1. amorphous InGaZnO4 (cooled at 270 K/ps), O atom (bonded to 3 In and 1 Ga; 2.87 Å from the defect) at interstitial H (charge -1; as a hydroxyl; nearest metals Ga at 2.2 Å, In at 2.6 Å, In at 2.6 Å, Zn at 2.9 Å and In at 3.4 Å): r2SCAN (remark: such values missed their lab check; a learned potential made the glass; it may ionize in a larger cell; metals trap two of the electrons, and in HSE06 such forms are almost never as stable as charge +1) ¹⁷O quadrupole coupling C_Q (eQV_zz/h) -2.08 MHz, EFG tensor asymmetry 0.59